monoclinic Nb₂AgTe₄ (C2/m) was studied in r²SCAN+rVV10, where its E_f equals -0.4 eV per atom. triclinic Mo₂RuSe₄ (P-1) was studied in r²SCAN+rVV10, where its E_f equals -0.7 eV per atom. Within DFT-r2SCAN, hexagonal BiAgBa (P6₃/mmc) is found to have an E_f of -0.8 eV per atom. cubic V₃Ti₃N (Fd-3m) was studied in DFT-r2SCAN, where its E_f equals -0.5 eV per atom. tetragonal Ti₈GaN₄ (I4/m) was studied in DFT-r2SCAN, where its E_f equals -1.4 eV per atom. rhombohedral NbEr₈Eu₇Te₁₆ (R-3m) was studied in r²SCAN+rVV10, where its E_f equals -1.6 eV per atom. hexagonal InPtSc (P-62m) was studied in DFT-r2SCAN, where its E_f equals -1.0 eV per atom. Within r²SCAN+rVV10, NiAs-type nickel bismuthide (P6₃/mmc) is found to have an E_f of 0.0 eV per atom. In experiments on it, the formation enthalpy is -7.8 kJ/mol, or -0.0404 eV/atom. tetragonal Ga₄Mg₈Sr (I4/mmm) was studied in DFT-r2SCAN, where its E_f equals -0.2 eV per atom. monoclinic SnCdCu₂Se₂S₂ (C2) was studied in DFT-r2SCAN, where its E_f equals -0.5 eV per atom. cubic Co₃Mn₅ (Im-3m) was studied in DFT-r2SCAN, where its E_f equals -0.1 eV per atom. Within r²SCAN+rVV10, monoclinic UPr₅N₆ (C2/m) is found to have an E_f of -1.7 eV per atom. Within r²SCAN+rVV10, monoclinic CsAsSe₃ (P2₁/c) is found to have an E_f of -0.6 eV per atom. tetragonal AlLaCaO₄ (I4mm) was studied in DFT-r2SCAN, where its E_f equals -3.5 eV per atom. Within r²SCAN+rVV10, rhombohedral Zn₂Sr₂I (R-3m) is found to have an E_f of -0.8 eV per atom. Within DFT-r2SCAN, rhombohedral Sc₂C (discandium carbide) (R-3m) (non-spin-polarized) is found to have an E_f of -0.6 eV per atom. Within r²SCAN+rVV10, hexagonal CdSHBr (P6₃mc) is found to have an E_f of -0.6 eV per atom. hexagonal YBa₃B₉O₁₈ (P6₃/m) was studied in DFT-r2SCAN, where its E_f equals -2.9 eV per atom. Within r²SCAN+rVV10, tetragonal UAs₂ (uranium diarsenide) (P4/nmm) is found to have an E_f of -0.9 eV per atom. In the lab, UAs2 (P4/nmm) shows a formation enthalpy of -251 kJ/mol, or -0.8671 eV/atom (298 K). Within r²SCAN+rVV10, monoclinic Sn₁₁MnPb₄Te₁₆ (Cm) is found to have an E_f of -0.3 eV per atom. Within r²SCAN+rVV10, monoclinic InZnGeSb₃ (Cm) is found to have an E_f of -0.1 eV per atom. Within r²SCAN+rVV10, orthorhombic CuSe₃Br (Pmna) is found to have an E_f of -0.2 eV per atom. chalcopyrite AgAlSe2 (I-42d) was studied in DFT-HSE06, where its E_f equals -0.8 eV per atom. monoclinic Be₂MgY₂Si₂O₁₀ (P2₁/c) was studied in DFT-r2SCAN, where its E_f equals -3.4 eV per atom. Within DFT-r2SCAN, tetragonal AlZn₃Rh₄ (I4/mmm) is found to have an E_f of -0.7 eV per atom. Within DFT-r2SCAN, tetragonal Ni₆MnAs (P4/mmm) is found to have an E_f of -0.2 eV per atom. Ba3Ag11 (Immm) was studied in r²SCAN-L, where its E_f equals -0.2 eV per atom. Within DFT-r2SCAN, Co16Si15Bi (Fm-3m) is found to have an E_f of -0.2 eV per atom. triclinic SbPO₂F₆ (P-1) was studied in r²SCAN+rVV10, where its E_f equals -2.5 eV per atom. Within DFT-HSE06, olivine-type Mg₂SiS₄ (Pnma) is found to have an E_f of -1.3 eV per atom. Within DFT-r2SCAN, Bi2Ge2S5 (P-3m1) is found to have an E_f of -0.3 eV per atom. hexagonal VHfB₄ (P6/mmm) was studied in DFT-PBEsol, where its E_f equals -0.9 eV per atom.